The (100) surface of ScSbTe [I4/mmm] (thickness t = 10.3 Å) was studied in r2SCAN, where its surface energy per unit area equals 0.65 J/m2.

Within PBEsol+DMFT, NiRh3 [I4/mmm] is found to have a largest persistent d-electron local moment in the paramagnet of 0.268 μ_B, a largest instantaneous d-shell magnetic moment of 1.300 μ_B and a ratio of the quasiparticle effective mass to the band mass of 1.462.